compound  case  method  remark  centroid of the minority-spin Mn d resonance in the conduction band, measured from the valence band maximum [eV]  onset of the minority-spin Mn d-derived conduction-band states above the VBM [eV]  top of the minority-spin Mn d level in the conduction band above the valence band edge [eV]  fractional occupation of the conduction-band Mn d level in the minority spin channel [%]  Mn site projection of the spin-minority Mn d-derived conduction-band state [%]
Si:Mn (Fd-3m, [Mn] = 7.7×10²⁰ cm⁻³, 1.56% of Si sites)  periodic dopant array, charge state q = 0, cell fixed to the undoped r2SCAN lattice, local symmetry -43m, no SOC  r2SCAN  not checked against measurements; the valence band edge is ill-defined  1.60  0.86  2.29  0.0  48